Calculated properties

DFT-LDA gives the (11-20) surface of AgInSSe in R3m (7.7 Å film) an electron affinity (EA) of 4.55 eV.